crystal  symmetry  theory  formation enthalpy [eV/atom]  experimental value
trigonal WTa5C3  #157  GGA-PBE  -0.52  -
La3LuHf4O14  R-3m  r2SCANh  -3.85  -
Heusler SnNi2Lu  -  r²SCAN  -0.47  -
monoclinic HB3O5  #4  GGA-PBE  -2.03  -
rhombohedral Fe2MnS4  #160  r²SCAN  -0.67  -
cubic CoK2Cl6  #225  GGA-PBE  -1.20  -
hexagonal Ru3Mn3BAs2  #189  r²SCAN  -0.39  -
orthorhombic Sr2CuO3 (distrontium cuprate)  #71  r2SCAN+rVV10  -2.38  -
RbAg2NbO4  I-42m  HSE  -1.57  -
hexagonal GaAuMg  #189  GGA-PBE  -0.44  -
trigonal Mn5Cl8  #164  r2SCAN+U+rVV10  -1.43  -
CsCl-type LaHg  Pm-3m  GGA-PBEsol  -0.54  -
BaMnFeOSe2  P21/m  r²SCAN  -1.60  -
tetragonal MgCu2O2  #92  HSE  -1.35  -
orthorhombic Co3F8  #65  r²SCAN  -2.17  -
triclinic Ag4P2O7  #1  r²SCAN  -1.40  Ag4P2O7 (phase not stated): formation enthalpy -1.51 eV/atom (298 K)
CsKPt3Se4  C2/c  r2SCAN+rVV10  -0.78  -
monoclinic YTlBr4  #13  r2SCAN+rVV10  -1.72  -
monoclinic Ni7O8  #12  PBE+U  -1.04  -
tetragonal PtRb2Cl4F2  #139  r2SCAN+rVV10  -1.80  -
monoclinic Mn2Ba2CP2  #12  r²SCAN  -0.77  -
tetragonal VTiO4  #109  r2SCAN+U  -2.86  -
trigonal IrTeCl  #156  r2SCAN+D4  -0.46  -
monoclinic AlCoO3  #12  r2SCAN+U  -2.22  -